Computed values

At the ωB97M-V//ωB97X-D3(BJ) level, removal of one neutral hydrogen atom from C2H5I⁺ in vacuum to leave CH3CHI⁺ (parent molecule: iodoethane) (remark: not checked against measurements) shows a ΔE_diss(0 K) of 2.66 eV.
According to ωB97M-V/SMD//B3LYP-D4, the aqueous wet-etch step in which HF breaks the Ge-H bond of Ge(GeH3)(OH)2-H (a cluster model for germanium) (3 additional explicit H₂O, etchant at 1 mol L⁻¹, associative reaction path) (remark: this method missed its lab check; ωB97M-V's barriers for Ge and SiGe are far above those from measured etch rates) has a Gibbs free energy barrier at 25 °C (largest rise from the reactants or any preceding minimum) of 119.5 kJ mol⁻¹, a log10 of the reaction rate per bond in 1/s from the Eyring equation at 25 °C with 1 M etchant of -8.1 and a dilute-limit log k at 25 °C (k = second-order Eyring rate constant per bond in M⁻¹ s⁻¹) of -8.1.
At the DFT (LDA) level, Mg-doped monoclinic HfO2 (P21/c) with Mg on 3.12% of cation sites and charge-compensating vacancies on 1.56% of O sites (0 GPa, Hf31MgO63 quasirandom supercell, single configuration) (remark: not checked against measurements) shows a theoretical band-gap energy (counting any defect levels) of 3.9 eV.
According to one-shot HSE06 on r²SCAN+rVV10 orbitals and geometries, an unsupported (101) nanosheet comprising 5 cationic layers of t-Hf0.5Zr0.5O2 (P42/nmc) (3.6 x 3.6 x 5.2 Å reference cell for hkl, interleaved Hf and Zr planes, top and bottom surfaces each with 3 HCl adsorbed per 45 Å² cell) (remark: not checked against measurements; it may have no barrier to the lower form; sensitive to the arrangement of H; only metastable) has a shift in bulk-based ionization potential from the bare-slab value (averaged over both surfaces) of 1.10 eV.